## cubic SnBaO3 (space group Pm-3m), under uniaxial strain of -1.5% in the [110] direction
PBEsol results
theoretical density: 7.259 g/cc
mean NN distance: 2.218 angstrom
shortest O–X distance (X in the first shell): 2.050 angstrom
longest O–X distance (X = first-shell neighbor): 2.069 angstrom
mean transverse strain ε_trans: 0.364 %
expt.: unstrained SnBaO3 (Pm-3m): density = 7.238 g/cm³

## hexagonal WNbSe4 (space group P-6m2)
rVV10 results
volume: 22 Å³/atom

## trigonal Mn2CdTe3 (space group P-3m1)
SevenNet-l3i5 (machine-learned potential) results
volume: 25 Å³/atom

## cubic Al4ZnCdO8 (space group F-43m)
PBEsol results
remark: without LO-TO splitting
maximum zone-center phonon frequency (no LO-TO splitting): 815 1/cm